Calculated properties

compound, symmetry, case, method, result
Li2PbGeTe3Se, Cm, -, HSE06, maximum zone-centre vibrational frequency of the computational cell 310.4 cm-1
wurtzite GaAs, P6_3mc, -, PET-OMat-S (machine-learned potential), maximum zone-centre vibrational frequency of the computational cell 251.9 cm-1
Ba2In3Si, Amm2, -, PET-OMat-S (machine-learned potential), maximum zone-centre vibrational frequency of the computational cell 205.3 cm-1
wurtzite MgTe, P6_3mc, -, PBEsol, maximum zone-centre vibrational frequency of the computational cell 261.1 cm-1
Ca6SiGeO2, Fm-3m, -, r²SCAN, maximum zone-centre vibrational frequency of the computational cell 398.1 cm-1
CsLiSnBr2Cl4, C2, -, HSE06, maximum zone-centre vibrational frequency of the computational cell 307.2 cm-1; mixing enthalpy with respect to P312 CsLiSnCl6 and P312 CsLiSnBr6 -0.954 meV/atom
Mg6SeO5, P31m, -, PBEsol, maximum zone-centre vibrational frequency of the computational cell 591.6 cm-1; mixing enthalpy with respect to P63mc MgSe and P63mc MgO 59.25 meV/atom
HgSe, C2/m, -, r2SCAN+rVV10, maximum zone-centre vibrational frequency of the computational cell 200.5 cm-1
YTeF, C2/m, -, PBEsol, maximum zone-centre vibrational frequency of the computational cell 408.0 cm-1
HfTi2S6, C2/m, -, MACE-MPA-0+D3(BJ) (machine-learned potential), maximum zone-centre vibrational frequency of the computational cell 359.6 cm-1
Ta3Co3Rh2, Amm2, -, SevenNet-0 (machine-learned potential), maximum zone-centre vibrational frequency of the computational cell 184.2 cm-1; mixing enthalpy with respect to Cmmm Ta3Rh5 and Cmmm Ta3Co5 31.99 meV/atom
CdHgO2, P4/mmm, -, PET-OMAD-S (machine-learned potential), maximum zone-centre vibrational frequency of the computational cell 351.1 cm-1; mixing enthalpy with respect to Fm-3m CdO and Fm-3m HgO 6.687 meV/atom
Ag2CoSnS4, I-42m, +1.6% biaxial strain in the (100) plane, r²SCAN, "maximum zone-centre vibrational frequency of the computational cell 342.8 cm-1; maximum site-projected spin moment 2.378 μB; energy difference ΔE with respect to the unstrained lattice 1.676 meV/atom; average in-plane normal stress (+ tensile, − compressive) 0.741 GPa"
Ba5PbSr2Ta4O18, P-6, -, SevenNet-0 (machine-learned potential), maximum zone-centre vibrational frequency of the computational cell 783.1 cm-1
Be2Zn4Se2TeS3, Cm, -, HSE06, maximum zone-centre vibrational frequency of the computational cell 534.5 cm-1; mixing enthalpy with respect to P3m1 BeZn2SeTe2 and P3m1 BeZn2SeS2 0.768 meV/atom
LaPt2ZnAg, F222, -, PET-MAD-S 1.6 (machine-learned potential), maximum zone-centre vibrational frequency of the computational cell 181.7 cm-1; mixing enthalpy with respect to I4/mmm LaPt2Zn2 and I4/mmm LaPt2Ag2 27.9 meV/atom
Hg2SeS, Cmmm, -, r²SCAN, maximum zone-centre vibrational frequency of the computational cell 264.1 cm-1; mixing enthalpy with respect to P42/mnm HgS and P42/mnm HgSe 2.160 meV/atom
WAlSe3S, Amm2, -, HSE06, maximum zone-centre vibrational frequency of the computational cell 405.9 cm-1
BaCu2O3, Cmmm, -, MACE-MPA-0 (machine-learned potential), maximum zone-centre vibrational frequency of the computational cell 555.1 cm-1
Ba3HfTiSnO9, P3m1, -, LDA+U, maximum zone-centre vibrational frequency of the computational cell 802.1 cm-1; mixing enthalpy with respect to P-3m1 Ba3HfSn2O9 and P-3m1 Ba3HfTi2O9 -1.423 meV/atom
K2ThBr6, P-31m, -, r2SCAN+D3(BJ), maximum zone-centre vibrational frequency of the computational cell 177.2 cm-1
Ag2Zn2AlInSe6, P1, -, r²SCAN, maximum zone-centre vibrational frequency of the computational cell 366.7 cm-1; mixing enthalpy with respect to Cm AgZnInSe3 and Cm AgZnAlSe3 1.437 meV/atom
HgIn2TeSe3, Cm, -, r²SCAN, maximum zone-centre vibrational frequency of the computational cell 201.7 cm-1; mixing enthalpy with respect to P-42m HgIn2Se4 and P-42m HgIn2Te4 5.295 meV/atom
Ag4Cl3Br, Pm-3m, -, r²SCAN, maximum zone-centre vibrational frequency of the computational cell 169.6 cm-1